Computed values

compound	symmetry	system	functional	result
Sn₆Cu₄AuCo(10-10) surface	No. 164	3.5 Å thick film	HSE06	theoretical band gap 0.00 eV
Pd₂Sc₂Ca	No. 127	-	PET-MAD-S 1.6 (machine-learned potential)	volume 21.2 Å³ per atom
Zn₆PdCo	No. 123	neutral vacant Pd site, 32-atom host supercell	PBEsol	density of states within about 0.4 eV of the Fermi level 0.506 states/eV per atom
Cr₃V(001) surface	No. 63	8.1 Å thick film	PBEsol	surface energy 3.46 J/m²
ZnCoIr₂	-	thin (110)-oriented layer, ~8 Å thick	r²SCAN	net magnetic moment 0.57 μB per atom
Ru₂SrGeP	No. 107	-	PET-MAD-S 1.6 (machine-learned potential)	shear modulus (Hill average) 52.40 GPa; Young's modulus (Hill average) 125.7 GPa; elastic constant C11 199.1 GPa; elastic constant C12 67.87 GPa; elastic constant C13 42.53 GPa; elastic constant C33 56.53 GPa
Pt₂IrY₃Mg₃	No. 157	neutral vacant Pt site, 27-atom host supercell, chemical potentials taken from the elemental phases	MACE-MPA-0 (machine-learned potential)	formation energy 3.01 eV
InCo₂U₂	No. 127	substitutional Zn on the In site, Zn doping level: 16.7%	r²SCAN	density of states within about 0.4 eV of the Fermi level 1.796 states/eV per atom